The Ir interstitial in 4H-SiC (4H polytype, charge +2, spin 1/2, about Cs symmetry, nucleus: C with 4 Si at 1.86 to 2.04 Å and 1 Ir at 2.22 Å, 2.22 Å from the atom with the most spin) was studied in PBEsol on HSE06 geometries (remark: this charge is never the stable one; sensitive to the k-mesh), where its ¹³C Fermi contact term a equals 23.7 MHz, its ¹³C anisotropic hyperfine parameter b (A∥ = a + 2b) equals 5.56 MHz and its spin-up minus spin-down electron count in the atom's Voronoi cell equals 0.062 electrons.